Simulation summary

compound; system; functional; remark; C_Q(¹⁷O) [MHz]
low-density a-InGaZnO4 model with ρ = 4.75 g·cm⁻³; O atom (bonded to 2 In, 1 Ga and 1 Zn at 1.99 to 2.30 Å), sample 1, generated by quenching, no defect introduced; r²SCAN with semicore states; "such values missed their lab check; a learned potential made the glass"; 2.73